Simulation summary

r2SCAN meta-GGA predicts that Y2Ni2In (No. 65) has a phonon-limited resistivity at room temperature along the most conductive direction (r2SCAN, with any spin-orbit correction) of 11.79 μΩ-cm.